Simulation summary

| Compound | Space group | System | Method | Remark | Volume [Å³/atom] |
|---|---|---|---|---|---|
| TaAgNiCu | I-4m2, #119 | - | DFT (r2SCAN) | - | 14.1 |
| InAlGaP3 | Cc | - | DFT (r2SCAN) | - | 22.0 |
| Zr2Co2Au | Immm, #71 | - | hybrid DFT (HSE06) | doubtful: it relaxed to a cell whose proportions differ from the given one's by over 8% | 17.2 |
| ZnAl2SnN4 | I-4 | - | TM | - | 11.8 |
| MgInAlTe4 | I-4, #82 | +1% uniaxial strain along [100] | DFT-PBEsol | - | 33.0 |
| LuScCS | R3m | - | MS-PBEl | - | 16.5 |
| W4Nb2C3Si3 | P3m1 | - | TM | - | 12.8 |
| CaScCu2Pb2 | P-3m1 | - | DFT (r2SCAN) | - | 22.2 |